Calculated properties

Compound	Space group	Case	Functional	Remark	Result
CaF2-type NiSi₂(311) surface	-	14.6 Å slab	optPBE-vdW	doubtful: it includes the strain energy of another functional's geometry	γ_surf 1.18 J/m²
calcium yttrium hafnium arsenide (Ca₃YHf₂As₆)	C2/m, monoclinic	neutral Ca vacancy (site 2 of 2), supercell of 36 atoms	DFT (r2SCAN)	-	mean outward NN displacement Δr around the defect -0.018 Å; maximum change in position of a host atom 0.102 Å
barium strontium indium oxide (BaSrIn₄O₈)	Pm, monoclinic	-	DSH	-	absorption edge at α = 10 μm⁻¹ 5.649 eV; reflectivity at 589 nm 8.573 %; refractive index at 589 nm 1.828; 589 nm extinction coefficient 0.000; refractive index at 193 nm 2.160; 193 nm extinction coefficient 0.309
terbium cobalt boride (TbCo₂B₂)	I4/mmm, tetragonal	-	HISS	not the ground state	DOS within ~0.2 eV of E_F 0.209 states/eV per atom; near-E_F spin polarization 7.02 %; largest local spin magnetic moment μ_spin 6.036 μ_B
Mg2NiAg	Fm-3m	Cu substituting for Ag, 1 in 8	DFT-PBEsol	-	DOS within ~0.4 eV of E_F 0.422 states/eV per atom
CaPd4Ga2Al	R-3m	(10-10) surface, 5.0 Å film	AM05	-	workfunction 3.56 eV
K₄FeOsRu₂O₁₂	R3m, rhombohedral	-	DFT-PBEsol	doubtful	DOS within ~0.4 eV of E_F 0.381 states/eV per atom; near-E_F spin polarization -9.85 %; largest local spin magnetic moment μ_spin 3.625 μ_B; mixing energy relative to K₂FeRuO₆ and K₂OsRuO₆ in the R3̄m structure -39.20 meV/atom
NaLa2TaO6	R3	neutral La vacancy (site 1 of 2), 30-atom cell	vdW-DF-cx	doubtful: the cell, or its vacuum, may be too small for this result	largest local spin magnetic moment μ_spin 0.946 μ_B